1T-HfS2, Au dopant on a Hf site (AuHf) by DD-RSH-CAM (remark: this charge state isn't settled) -> nearest-neighbour Au–S distance, charge state -3 2.32 Å, displacement of Au from the lattice site in charge state -3 1.44 Å